Calculated properties

wolframite-type magnesium molybdate, chromium incorporated on the molybdenum sublattice, substitution level 1/4 by HSE06 (remark: doubtful) => substitution energy E$_{sub}$ 3.5 eV